At the r²SCAN level, tetragonal ordered Si0.5Ge0.5O2 (space group I-4m2, No. 119) shows a volume per atom of 9.4 Å³ per atom.
According to HSE, Li2MnSnSe4 (space group I-4) (-3% biaxial strain in the (001) plane) has a maximum phonon frequency at Γ (simulation cell) of 365.6 cm-1, a largest atomic spin magnetic moment of 4.527 μB, a strain energy of 5.053 meV/atom and a mean in-plane stress σ∥ (positive = tensile) of -1.095 GPa.
At the RPA@r²SCAN level, tetragonal TaSc2Ru3 (space group P4/mmm, No. 123) shows a formation enthalpy of -0.63 eV atom⁻¹.
At the vdW-DF2 level, monoclinic MgPbSn4Se6 (space group P2/m, No. 10) shows a volume per atom of 30.2 Å³ per atom.